{"formula": "tetragonal SrSnP(100)", "sg": "P4/nmm, No. 129", "case": "8.6 Å thick", "xc": "DFT-r2SCAN", "DOS near E_F (about ±0.2 eV) [states/eV per atom]": 0.325}
{"formula": "hexagonal Mg₃Sn(0001)", "sg": "P6₃/mmc, No. 194", "case": "7.7 Å thick", "xc": "DFT (LDA)", "DOS near E_F (about ±0.2 eV) [states/eV per atom]": 0.587}
{"formula": "trigonal VSe₂", "sg": "P3̄m1, No. 164", "xc": "PBE+D3(BJ)", "DOS near E_F (about ±0.2 eV) [states/eV per atom]": 0.649, "average Fermi velocity [10⁵ m/s]": 3.303, "DOS spin polarization near E_F [%]": -0.88, "maximum site-projected spin moment [μ_B]": 0.474}
{"formula": "Ti", "case": "(0001)-oriented slab, roughly 12 Å in thickness, outermost Ti sites occupied by Ta", "xc": "DFT-PBE", "DOS near E_F (about ±0.2 eV) [states/eV per atom]": 1.064}